crystal & symmetry & case & functional & result \\
\hline
Ba$_{2}$Sr$_{2}$Cu & P4/mmm, tetragonal & point defect $\mathrm{Au_{Cu}}$, 12.5% Au & r²SCAN & lattice parameter a 6.278 Å; unit cell dimension c 6.407 Å; avg. dopant–NN distance (6 neighbors) 3.174 Å; change in average atomic volume 0.210 % \\
NbCoAs & Pnma & - & PBEsol & lattice parameter a 6.223 Å; cell parameter along the b axis 3.716 Å; unit cell dimension c 7.061 Å; volumetric mass density 9.224 g/cm3; average nearest-neighbour interatomic distance 2.411 Å; minimum interatomic distance 2.311 Å \\
LiSc$_{2}$TaO$_{6}$ & R3, rhombohedral & - & HSE06 & lattice parameter a 5.276 Å; unit cell dimension c 14.41 Å \\
hexagonal ZrO & P-62m & In substituting for Zr (6-fold site), 1 in 18 & r²SCAN & lattice parameter a 5.306 Å; unit cell dimension c 3.219 Å; avg. dopant–NN distance (6 neighbors) 2.461 Å; change in average atomic volume 1.640 % \\